DFT results

ordered Hf0.5Ti0.5WSi2 (#25); r2SCAN; formation energy per atom: -0.20 eV per atom
KBiHf2Se6 (#123); LDA (remark: doubtful: it includes the strain energy of another functional's geometry); formation energy per atom: -0.78 eV per atom
MoReS3Se (#156); rev-vdW-DF2 (remark: doubtful: it includes the strain energy of another functional's geometry); formation energy per atom: -0.64 eV per atom
CeIr5 (#191); LDA (remark: doubtful: it includes the strain energy of another functional's geometry); formation energy per atom: -0.26 eV per atom
KAgH2O2 (#6); PBEsol; formation energy per atom: -0.90 eV per atom
Sn2GeSe3 (#164); PBEsol (remark: doubtful: it includes the strain energy of another functional's geometry); formation energy per atom: -0.36 eV per atom
Na4HgSb2 (#166); r2SCAN; formation energy per atom: -0.48 eV per atom
Pt2TiCu9 (#123); PBEsol; formation energy per atom: -0.08 eV per atom